Simulation summary

DFT-r2SCAN gives Rb2TeO4 (space group I4/mmm, #139) a unit cell dimension a of 4.008 Å, a c lattice constant of 14.07 Å, a ρ_calc of 5.328 g cm⁻³ and a mean nearest-neighbor separation of 2.184 Å.

PET-OMAD-S (machine-learned potential) gives SnSiGe2 (space group Pm, #6) (+2% uniaxial strain along [010], other dimensions held) a lowest q = 0 optical phonon frequency ν_opt (minus sign if imaginary) of 37.66 1/cm.